First-principles data

Task: estimate the PW91 result for the (010) face of RuPdGe₂ (Pmn2₁, No. 31) (slab thickness = 5.8 Å).
Answer: workfunction 4.81 eV

Q: What does PBEsol give for the (100) face of D022 VNi₃ (slab thickness = 8.7 Å)?
A: The workfunction is 4.81 eV.

Q: What does LDA give for the (010) face of CoPtSi₂ (Pmc2₁, No. 26) (slab thickness = 17.7 Å)?
A: The workfunction is 4.86 eV.

Task: estimate the PBEsol result for the (111) surface of TiAg3 (Pm-3m) (7.1 Å film).
Answer: workfunction 4.29 eV

Q: What does PBEsol give for the (110) face of V₃GeN (Cmcm, No. 63) (slab thickness = 5.7 Å)?
A: The workfunction is 3.94 eV.

Q: What does PBE give for an atomically thin sheet of ordered GeTe₀.₇₅S₀.₂₅Se (remark: doubtful)?
A: The workfunction is 5.23 eV.

Q: What does r2SCAN give for the (110) face of VWSi₄ (C2/m, No. 12) (slab thickness = 5.9 Å)?
A: The workfunction is 4.97 eV.

Task: estimate the PBE result for the (112̄0) face of CoAg (R3̄m, No. 166) (slab thickness = 8.0 Å).
Answer: workfunction 3.87 eV